Formula & System & Theory & Remark & Result \\
\hline
Ru_Ti defect at a depth of 0.6 Å in Si/Ti-terminated C54-TiSi2(131) & axes chosen so that a < b < c & rev-vdW-DF2 & this method missed its lab check on pure metals & substitution energy (Ru taken from solid Ru, Ti returned to solid Ti) -0.20 eV; segregation energy (from the like site 4.6 Å deep, negative if this site is favored) -0.57 eV \\
one tungsten atom incorporated on the nickel sublattice of NiSi at 0.5 Å below the Ni/Si-terminated (111) face & indexed with b < a < c & r2SCAN+rVV10 on rescaled rev-vdW-DF2 geometries & the same calculation in rev-vdW-DF2 missed its lab check on pure metals & substitution energy (W taken from solid W, Ni returned to ferromagnetic solid Ni) 2.30 eV; segregation energy (from the like site 4.0 Å deep, negative if this site is favored) 0.27 eV \\
one Sn atom filling a single Co vacancy 0.7 Å beneath the Si-terminated (111) facet of CoSi2 & Sn displaced from the lattice site after relaxation & rev-vdW-DF2 & this method missed its lab check on pure metals; the thin clean slab is slightly more stable with its upper planes slid & substitution energy (Sn taken from solid α-Sn, Co returned to ferromagnetic solid Co) 1.23 eV \\
Mg in place of one Al atom in the top plane of the Al-terminated γ-TiAl(110) surface & indices of the four-atom cell & RPBE on rescaled rev-vdW-DF2 geometries & the same calculation in rev-vdW-DF2 missed its lab check on pure metals & substitution energy (Mg taken from solid Mg, Al returned to solid Al) 0.21 eV; segregation energy (from the like site 5.5 Å deep, negative if this site is favored) -1.12 eV \\
substitutional As impurity at a lattice site 4.0 Å beneath the (110) surface of Rh & - & RPBE on rescaled rev-vdW-DF2 geometries & the same calculation in rev-vdW-DF2 missed its lab check on pure metals & substitution energy (As taken from gaseous AsH3 minus 3/2 H2, Rh returned to solid Rh) -0.54 eV; segregation energy (from the like site 5.2 Å deep, negative if this site is favored) -0.03 eV \\
substitutional Mn at a lattice site 2.2 Å below the stepped Ir(211) surface & - & r2SCAN+rVV10 on rescaled rev-vdW-DF2 geometries & the same calculation in rev-vdW-DF2 missed its lab check on pure metals; its moment differs between functionals, so its structure may too & substitution energy (Mn taken from a free Mn atom, Ir returned to solid Ir) -4.69 eV; segregation energy (from the like site 4.6 Å deep, negative if this site is favored) -0.41 eV \\
single Ag_Si defect 4.1 Å beneath the Si-terminated NbSi2(10-12) surface & - & rev-vdW-DF2 & this method missed its lab check on pure metals & substitution energy (Ag taken from solid Ag, Si returned to solid Si) 2.38 eV \\
one substitutional gallium atom on the molybdenum sublattice 1.2 Å below the hexagonal MoSi2(10-11) surface terminated by silicon & Ga displaced from the lattice site after relaxation & RPBE on rescaled rev-vdW-DF2 geometries & the same calculation in rev-vdW-DF2 missed its lab check on pure metals & substitution energy (Ga taken from gaseous GaH3 minus 3/2 H2, Mo returned to solid Mo) 0.42 eV; segregation energy (from the like site 4.6 Å deep, negative if this site is favored) -2.26 eV \\